DFT results

Crystal & Symmetry & System & Functional & Result \\
\hline
rhombohedral MoSeTe & R3m & under +4.5% shear between [1-100] and [11-20] & vdW-DF2 & lowest optical phonon at the zone centre (negative if imaginary) 117.9 cm⁻¹ \\
monoclinic In2AlGaN4 & Cm & +0.5% equibiaxial strain in (100) & PET-OMat-S (machine-learned potential) & volume 13.6 Å³ per atom \\
tetragonal Hf3ZrO8 & P-42m & uniaxially strained by -1% along [001] & LDA & energy relative to the unstrained cell 1.318 meV/atom; uniaxial stress, positive in tension -3.637 GPa \\
orthorhombic CSi7 & Amm2 & uniaxial ε_[010] = +1%, ε⊥ = 0 & AM05 & density of states within about 0.2 eV of the Fermi level 0.105 states/eV per atom \\